Compound  Space group  System  Functional  Result  measured
In5BSb6  C222  -  PET-MAD-S 1.6 (machine-learned potential)  elastic Debye temperature 216.6 K  -
IrSn  R-3m  -  MACE-MPA-0 (machine-learned potential)  elastic Debye temperature 205.0 K  -
TiMo5  Cmmm  -  DFT (PBEsol)  elastic Debye temperature 455.1 K  -
CaLaAuSSe2  Cmcm  -  DFT (PBEsol)  elastic Debye temperature 219.8 K; hole mass (harmonic mean over directions) 0.777 m_e  -
NbRh  Pmma  -  r2SCAN meta-GGA  elastic Debye temperature 351.1 K  -
Li2MgCdN2  R3m  -  DFT (PBEsol)  elastic Debye temperature 530.7 K  -
SrPd3Ge  Imma  -  r2SCAN meta-GGA  elastic Debye temperature 247.2 K  -
CsLiInBi  R3m  -  r2SCAN meta-GGA  elastic Debye temperature 139.2 K  -
MgCo2Sn  P4/mmm  -  DFT (PBEsol)  elastic Debye temperature 428.2 K  -
Li2MgCl2Br2  Cmmm  -  DFT (PBEsol)  elastic Debye temperature 255.1 K  -
Ca2MgS3  P-3m1  -  WC  elastic Debye temperature 482.9 K  -
ZrRhGa  P63/mmc  -  SevenNet-l3i5 (machine-learned potential)  elastic Debye temperature 185.3 K  -
LaTiP2  R-3m  -  DFT (PBEsol)  elastic Debye temperature 409.8 K  -
TiNi2Pd  P4/mmm  -  DFT (PBEsol)  elastic Debye temperature 484.6 K  -
Heusler FeCo2In  Fm-3m  -  BEEF-vdW  elastic Debye temperature 369.2 K  -
CaSnS3  Cmcm  -  r2SCAN meta-GGA  elastic Debye temperature 355.1 K  -
Al5N3As2  C2  -  MACE-MPA-0+D3(BJ) (machine-learned potential)  elastic Debye temperature 516.3 K  -
SrBa2YTe4  P2/m  -  DFT (PBEsol)  elastic Debye temperature 202.4 K  -
BaCa2Sn4  Immm  -  HSE06 hybrid DFT  elastic Debye temperature 203.1 K  -
Ga5P2As2Sb  C2  -  GFN1-xTB (tight binding)  elastic Debye temperature 292.9 K  -
RbLuTe2  P63/mmc  -  DFT (PBEsol)  elastic Debye temperature 175.8 K  -
Ti3Mo5  Imm2  -  DFT (PBEsol)  elastic Debye temperature 328.2 K  -
Al6Ge5  R-3c  -  r2SCAN meta-GGA  elastic Debye temperature 432.0 K  -
Zr3Ta5N8  Amm2  -  r2SCAN meta-GGA  elastic Debye temperature 587.7 K  -
ordered InP0.6As0.4  C2  -  GFN1-xTB (tight binding)  elastic Debye temperature 226.8 K  -
Li2HgSiS3Se  Cm  -  DFT (PBEsol)  elastic Debye temperature 247.0 K  -
Cu3In2  Cmce  -  PET-OMAD-S (machine-learned potential)  elastic Debye temperature 243.8 K  -
BaSc2Al2O7  P63/m  pressure: 4.5 GPa  r2SCAN meta-GGA  elastic Debye temperature 588.4 K  -
In2Ga2S3Te  Pm  -  DFT (PBEsol)  elastic Debye temperature 244.8 K  -
9R-ZnS  -  -  r2SCAN meta-GGA  elastic Debye temperature 361.4 K  ZnS (zincblende, F-43m): Debye temperature = 315 K
V2MoNi  P4/mmm  -  DFT (PBEsol)  elastic Debye temperature 452.6 K  -
Y3CoC4  C2/m  fixed Ca3CoC4 cell  r2SCAN meta-GGA  elastic Debye temperature 345.3 K  -